Simulation summary

| compound | case | theory | remark | initial-state Zn 1s binding-energy shift (relative to its element's mean in the defect-free film) [eV] | initial-state Zn 1s binding-energy shift (relative to the same atom without the defect) [eV] |
|---|---|---|---|---|---|
| In-Ga-Zn oxide (amorphous, 2:1:1 metal atomic ratio) | Zn atom (neighbours O at 1.94, 2.01 and 2.03 Å; H at 1.67 Å; nearest metal In at 2.95 Å; 1.67 Å from the defect) at interstitial H (charge -1; as H on metal; nearest metals Zn at 1.7 Å, In at 2.0 Å, Ga at 2.7 Å, In at 3.2 Å and In at 3.3 Å) | r²SCAN | not checked against measurements; a learned potential made the glass; usually not the lowest form at this charge; without the cell's charged background, about 0.2 eV higher per unit of positive charge; with the core hole its sign may differ | 0.20 | -0.01 |